At the LAK on r2SCAN geometries level, a Zn atom (bonded to 5 O; to 4 O without the defect; 2.71 Å from the defect) at interstitial H (charge +1; as a hydroxyl; nearest metals Zn at 2.6 Å, Ga at 2.7 Å, In at 2.7 Å, Zn at 2.7 Å and Zn at 2.8 Å) in amorphous InGaZnO4 (cooled at 270 K/ps) (remark: such values missed their lab check; a learned potential made the glass) shows a C_Q (e²qQ/h) of ⁶⁷Zn of 23.0 MHz.